transition-state theory on optB88-vdW//r²SCAN+rVV10 (no better than guessing on published processes) gives the initial uptake of bis(ethylcyclopentadienyl)ruthenium with no inhibitor on native copper oxide, modeled as Cu2O(100) with 5.6 bridging OH groups per nm², versus SiOCH, modeled as methylated amorphous SiO2 with 2.8 Si-CH3 and 1.4 OH groups per nm² (precursor pressure of 10 Pa) (remark: r2SCAN+rVV10 missed its lab check on sticking probabilities; first steps on ideal surfaces, not a film's selectivity; one patch of a glass that a learned potential made; the slab may have a lower form; this approach missed its lab check on selectivity; uptake on SiOCH may be too high; uptake on oxidised Cu may be too high) a log10 of the uptake rate on oxidised Cu over that on SiOCH (250 °C) of 6.1 and a log10 of the uptake rate on oxidised Cu over that on SiOCH (350 °C) of 4.5.